NaLi2Sb (R3m) / GGA-PBEsol / bulk modulus 18 GPa
CuHg2GaTe2S2 (C2) / GGA-PBEsol / bulk modulus 57 GPa
Ba₄TeO₃ (#221) / PET-MAD-S 1.6 (machine-learned potential) / bulk modulus 46 GPa
Li₂GaAlO₄ (#82) / GGA-PBEsol / bulk modulus 96 GPa
TiTaGaC (#164) / MACE-MPA-0 (machine-learned potential) / bulk modulus 169 GPa
SnSi₅C₆ (#156) / GFN1-xTB (tight binding) / bulk modulus 201 GPa
LuZn (#221), using the ScZn cell parameters / DFT-LDA / bulk modulus 127 GPa
Cd₅MgS₄TeSe (#6) / GGA-PBEsol / bulk modulus 54 GPa
Na₄ZnAsP (#160) / PET-OMat-S (machine-learned potential) / bulk modulus 23 GPa
LaCuAs (#187) / GGA-PBEsol / bulk modulus 94 GPa
HfPtGe (P63mc) / PET-MAD-S 1.6 (machine-learned potential) / bulk modulus 153 GPa
Ga5AlP3Sb3 (P3m1) / GGA-PBEsol / bulk modulus 64 GPa
LaYSc₂Sb₂ (#74) / HSE06 hybrid DFT / bulk modulus 71 GPa
ZrTiSi (#139) / HSE06 hybrid DFT / bulk modulus 143 GPa
TaCu2Al (P4/mmm) / HSE06 hybrid DFT / bulk modulus 154 GPa
Nb4Mo3Ru (Pmmm) / GGA-PBEsol / bulk modulus 240 GPa